## Nb2LaRb2O7Cl in P4/mmm, #123
r2SCAN+rVV10 results
magnetic moment: 0.0 μB/atom

## Hf3Au in Pm-3n
DFT-PBE results
magnetic moment: 0.0 μB/atom

## SrTi(BO3)2 in R-3
DFT (r2SCAN) results
magnetic moment: 0.0 μB/atom

## Ag3FeCl6 in C2/m
r2SCAN+rVV10 results
magnetic moment: 0.0 μB/atom

## TiO2 in P-31m, #162
r2SCANh results
magnetic moment: 0.0 μB/atom

## hexagonal Laves phase Co2Mg
DFT-PBE results
magnetic moment: 0.9 μB/atom

## Ag2Rb3O4 in Cmcm, #63
DFT (r2SCAN) results
magnetic moment: 0.0 μB/atom

## Cr3OsO8H2 in C2/m, #12
DFT (r2SCAN) results
magnetic moment: 0.4 μB/atom

## Sn3GaIr2Eu2 in Cm, #8
DFT (LDA) results
magnetic moment: 1.7 μB/atom

## ZrSF in P4/nmm
DFT-PBE results
magnetic moment: 0.1 μB/atom

## CrBe2LiO4 in P3m1, #156
r2SCAN+U results
magnetic moment: 0.0 μB/atom

## Cr2Ga3Lu3O12 in Ia-3d, #230
r2SCAN+U results
magnetic moment: 0.0 μB/atom

## PtCs2 in P63/mmc, #194
PBE0 results
magnetic moment: 0.0 μB/atom

## PbRbCl3 in Amm2, #38
r2SCAN+rVV10 results
magnetic moment: 0.0 μB/atom

## Rb2GeSe3 in C2/m
DFT-PBE results
magnetic moment: 0.0 μB/atom

## LuAgNaF5 in Pm, #6
DFT (r2SCAN) results
magnetic moment: 0.0 μB/atom